Computed values

Calculations on Ti5Al2C3 MAX phase (biaxially strained by +1% in the (11-20) plane) with r2SCAN yield a strain normal to the (11-20) plane of -0.383 %.

With r2SCAN, we obtain for BeCu4S5 (R3m, No. 160) (biaxially strained by -1% in the (11-20) plane) a strain normal to the (11-20) plane of 1.107 %.

With r2SCAN, we obtain for WTeO6 (P6/mmm, No. 191) (biaxially strained by +1.2% in the (11-20) plane) a strain normal to the (11-20) plane of -0.363 %.

With PBEsol, we obtain for Mn4NiC2As (P-6m2, No. 187) (biaxially strained by +0.8% in the (11-20) plane) a strain normal to the (11-20) plane of -0.694 %.

With PBEsol, we obtain for Pr2O3 (P-3m1, No. 164) (biaxially strained by -2.4% in the (11-20) plane) a strain normal to the (11-20) plane of 2.386 %.

With r2SCAN, we obtain for hexagonal close-packed Ti (biaxially strained by +0.5% in the (11-20) plane) a strain normal to the (11-20) plane of -0.424 %.

With r2SCAN, we obtain for NiAs-type IrSn (P63/mmc) (+0.75% biaxial strain in the (11-20) plane) a strain normal to the (11-20) plane of -0.911 %.

With HSE06, we obtain for Mg5ZnSe3Te3 (P3m1, No. 156) (biaxially strained by -0.75% in the (11-20) plane) a strain normal to the (11-20) plane of 0.724 %.

Calculations on W2Ir3Co3 (P-6m2) (-0.75% biaxial strain in the (11-20) plane) with PBEsol yield a strain normal to the (11-20) plane of 0.555 %.

Calculations on GaBP2 (P3m1) (+1.6% biaxial strain in the (11-20) plane) with r2SCAN yield a strain normal to the (11-20) plane of -0.593 %.

Calculations on TiS (P-6m2, No. 187) (biaxially strained by +1.6% in the (11-20) plane) with r2SCAN yield a strain normal to the (11-20) plane of -1.037 %.

With r2SCAN, we obtain for Hf3Zr3PtSb2 (P-62m) (+1% biaxial strain in the (11-20) plane) a strain normal to the (11-20) plane of -0.779 %.

With HSE06, we obtain for 8H-SiC (biaxially strained by -1.6% in the (11-20) plane) a strain normal to the (11-20) plane of 0.591 %.

With r2SCAN, we obtain for hexagonal MoP (biaxially strained by -1% in the (11-20) plane) a strain normal to the (11-20) plane of 0.794 %.

With r2SCAN, we obtain for W3Co2Al3 (P-62m, No. 189) (biaxially strained by -2.4% in the (11-20) plane) a strain normal to the (11-20) plane of 3.642 %.

With r2SCAN, we obtain for Mg2Hg6S5Se3 (P3m1, No. 156) (biaxially strained by -1.2% in the (11-20) plane) a strain normal to the (11-20) plane of 1.425 %.